BaSrHf2O6 (Fm-3m) was studied in SevenNet-l3i5 (machine-learned potential), where its bulk modulus K equals 161 GPa.
Within r2SCAN+D3(BJ), Sr$_{2}$MgBr$_{6}$ (C2/m, #12) is found to have a bulk modulus K of 26 GPa.